Within DFT (r2SCAN), RbAgIn2Br8 [P-1] is found to have an electron band mass of 0.41 m_0. BaPb2Sn3O9 [P4/mmm] (+4.5% uniaxial strain along [110]) was studied in r²SCAN+rVV10, where its electron band mass equals 0.24 m_0. Within GLLB-SC, SnMgO₂ [Aem2] is found to have an electron band mass of 0.44 m_0. Ga5AlP4As2 [P3m1] (+1.6% uniaxial strain along [11-20], other dimensions held) was studied in WC (remark: doubtful), where its electron band mass equals 0.22 m_0. Cd2Nb2O7 [Fd-3m] was studied in TPSS, where its electron band mass equals 0.33 m_0. Within r²SCAN+rVV10, ordered HfSn₀.₅Si₀.₅O₄ [I4̄m2] is found to have an electron band mass of 0.58 m_0. PbSiC₂ [P3m1] was studied in GLLB-SC, where its electron band mass equals 0.10 m_0. Within GLLB-SC, ordered Ge₁.₅Si₁.₅N₄ [P31c] is found to have an electron band mass of 0.38 m_0. Within PBE+D3, MgCdZnO₃ [Cm] is found to have an electron band mass of 0.18 m_0. Cu2AlGaO4 [Imm2] (+0.5% biaxial strain in the (001) plane) was studied in DFT (r2SCAN), where its electron band mass equals 0.56 m_0. GaAlN2 [P3m1] (-2% uniaxial strain along [1-100]) was studied in GLLB-SC, where its electron band mass equals 0.26 m_0. Within DFT-PBE, RbNiP3O9 [R3] (remark: doubtful) is found to have an electron band mass of 5.18 m_0. Na5LiS6 [Amm2] (+2.4% biaxial strain in the (010) plane, other dimensions held) was studied in WC, where its electron band mass equals 0.36 m_0. TiGeSiO₆ [P2] was studied in rSCAN (remark: doubtful), where its electron band mass equals 3.21 m_0. 10H-SiC [P3m1] was studied in revPBE, where its electron band mass equals 0.49 m_0. In the lab, SiC (phase not stated) shows an electron mass of 0.6 m_e. Within DFT-PBE, a two-dimensional crystal of NbReS₄ (strained +2.4% along both in-plane axes) is found to have an electron band mass of 1.30 m_0.